Simulation summary

Within PBEsol, the neutral V$_{\mathrm{Ir}}$ defect (next to 4 Ir and 6 Zn) in Zn$_7$Ir$_5$Sr (space group C2) (26-atom cell, from the pure elements) is found to have a ΔE$_f$ of 1.28 eV.
The neutral V$_{\mathrm{Al}}$ defect (next to 4 Sb) in Al$_4$Ga$_2$AsSb$_5$ (space group C2) (36-atom cell, from the pure elements) was studied in PBEsol, where its ΔE$_f$ equals 2.26 eV.